Q: What does DFT (PBEsol) give for cubic CrFeNi₄S₈ in F4̄3m?
A: The volume is 14 Å³/atom.

Q: What does DFT (PBE) give for the (11-20) surface of InGaPSb in P3m1 (6.3 Å film)?
A: The ionization energy is 4.9 eV.